When K₅LiSbAs in No. 160 is calculated with DFT-HSE06, the energy of mixing from K5LiSb2 and K5LiAs2 in the R-3m structure is 3.281 meV/atom.